First-principles data

Formula; Symmetry; Functional; Colour CIELAB (L*); Colour CIELAB (a*); Colour CIELAB (b*); Colour CIELAB (C*)
Au5AgCu4; P4/mmm, tetragonal; r2SCAN; 84; 3; 12; 12